First-principles data

Within r2SCAN+rVV10, wurtzite AlN alloyed with Mg and Zr at 8.33% and 8.33% of the cation sites, respectively ((0001) film at 0% biaxial strain, one quasi-random Al40Mg4Zr4N48 cell, lowest unconstrained path found for polarization reversal in 48 formula units) (remark: not checked against measurements) is found to have a ferroelectric switching barrier of 82.3 meV per formula unit.
Nb on Zr's site next to Sr on Zr's site in monoclinic ZrO2 [P21/c] (charge 0, spin 1/2, about C1 symmetry, nucleus: Zr with 7 O at 1.98 to 2.49 Å, 2.1 Å from the atom with the most spin) was studied in r2SCAN on HSE06 geometries (remark: this charge is never the stable one; the isotropic part is numerically unsure by about 3 MHz; the isotropic part lacks core polarization; in a test radical the isotropic part was over 25% off the all-electron value), where its ⁹¹Zr isotropic hyperfine coupling constant equals 12.5 MHz.
Within RPBE, cubic CoFe [Pm-3m] (in tension along [111], other stresses relaxed) (remark: not checked against measurements; in PBEsol an instability sets in before the peak) is found to have a nominal tensile strain at the stress maximum of 27.5 %.
The F–Au complex (Fᵢ–Au(Si)) in diamond cubic Si [Fd-3m] (in its lowest form at each charge) was studied in HSE06 hybrid DFT (remark: the spin is unsure), where its relaxation volume in charge state 0 equals 16.5 Å³, its min. slope of formation energy vs. (001) biaxial tensile strain across orientational variants of the defect, charge 0 equals -128 meV/%, its biaxial strain coefficient of the defect formation energy ((001) plane, tensile positive), highest value over all orientations, charge state 0 equals -124 meV/%, its minimum ∂E_form/∂ε over orientations, uniaxial tension along [110] with lateral relaxation, charge state 0 equals -109 meV/% and its dE_f/dε for uniaxial stress ∥ [110] (ε > 0 in tension, q = 0, max. over orientations) equals -11 meV/%.
An O atom (bonded to 1 In and 3 Zn; 3.93 Å from the defect) at an O vacancy with one H 3.6 Å away (charge -1; as H on metal; the missing O was bonded to 2 In and 1 Zn; the metals nearest to the vacant site are In at 1.6 Å, In at 2.1 Å, In at 2.2 Å, Zn at 2.6 Å and Zn at 3.1 Å) in amorphous multicomponent oxide with In, Ga and Zn cations in a mole ratio of 3:1:1 was studied in LAK on r2SCAN geometries (remark: such values missed their lab check; a learned potential made the glass; it may ionize in a larger cell; metals trap two of the electrons, and in HSE06 such forms are almost never as stable as charge +1; the sign means little, as η is near 1), where its nuclear quadrupole coupling constant C_Q of ¹⁷O equals 2.30 MHz.
A Zn atom (bonded to 4 O; 2.50 Å from the defect) at interstitial H (charge -1; as a hydroxyl; nearest metals Zn at 2.3 Å, Zn at 2.5 Å, Zn at 2.5 Å, Zn at 2.5 Å and In at 2.8 Å) in amorphous In-Zn-O with In:Zn = 1:5 was studied in LAK on r2SCAN geometries (remark: such values missed their lab check; a learned potential made the glass; it may ionize in a larger cell; metals trap two of the electrons, and in HSE06 such forms are almost never as stable as charge +1; includes a lasting rearrangement of the glass; the sign means little, as η is near 1), where its ⁶⁷Zn quadrupolar coupling constant C_Q equals 21.8 MHz.
Within DD-r2SCAN, the vacancy–B complex (V(N)–B(Ga)) in wurtzite GaN (net spin 1 μB at charge +2 and 0 μB at charge +1, in a metastable form at charge +1) (remark: one charge is never the lowest (negative U); such values missed their lab check) is found to have a 0 K emission peak width (FWHM) for capture of a CBM electron by the +2 charge state of 0.42 eV.
the breaking of the Ta-O bond in a cluster model of Ta₂O₅, TaO(OH)₂-OTaO(OH)₂, on reaction with H₂PO₄⁻ in the aqueous phase (3 further explicit waters, etchant at 1 mol/L, a path on which the metal first binds the new group) was studied in PBE0-D3(BJ)/SMD//B3LYP-D4 (remark: this method missed its lab check; the metal has fewer neighbors than in many solids, so may react far more easily than its film; the metal may hold too few waters; ωB97M-V's barriers on metals are below measured ones; forms with a further bridge, which can be much lower, were left out), where its Gibbs free energy barrier at 25 °C (largest rise from the reactants or any preceding minimum, including off-path minima) equals 54.8 kJ/mol and its log₁₀(k_TST/s⁻¹) per bond (25 °C, [etchant] = 1 M) equals 3.2.
A surface Zn atom (bonded to 3 O, and to O of the adsorbate; 1.3 Å below the adsorbate-free surface's top heavy atom; one of 2 alike) beside intact adsorbed CO2 on ZnO(0001) (wurtzite, hydroxylated, 5.6 bridging OH/nm²) (coverage 0.92 per nm²) was studied in r2SCAN ΔSCF on r2SCAN+rVV10 geometries (remark: the slab has an unscreened polarization field; a bond of the surface opens), where its core-hole screening contribution to the Zn 2p3/2 BE shift relative to the substrate signal equals 0.17 eV.
gaseous SiMe(OEt)3 (name: triethoxy(methyl)silane) was studied in G0W0@ωB97X-D3(BJ)//ωB97X-D3(BJ) (remark: not checked against measurements), where its ionisation energy of occupied level 16, counted from the highest, degenerate levels grouped equals 20.4 eV, its ionisation energy of occupied level 17, counted from the highest, degenerate levels grouped equals 20.8 eV, its ionisation energy of occupied level 18, counted from the highest, degenerate levels grouped equals 22.5 eV, its ionisation energy of occupied level 19, counted from the highest, degenerate levels grouped equals 24.1 eV, its ionisation energy of occupied level 20, counted from the highest, degenerate levels grouped equals 30.8 eV and its ionisation energy of occupied level 21, counted from the highest, degenerate levels grouped equals 31.5 eV.
Within ωB97M-V//ωB97X-D3(BJ), the gas-phase dissociation WCl₅(thf) → WCl₅ + THF (thf: tetrahydrofuran) (remark: not checked against measurements) is found to have a D_0 of 1.10 eV.
Within rev-vdW-DF2, Ni(CO)4 adsorbed on Si-terminated NiSi2(111) precovered with 15.6 Ni per nm² (1.15 nm² cell) (remark: this method missed its lab check on clean surfaces; an adsorbed state may be short-lived; it may split as it lands; it binds differently on the clean surface) is found to have an adsorption energy difference from the bare surface (positive if weaker) of -0.77 eV.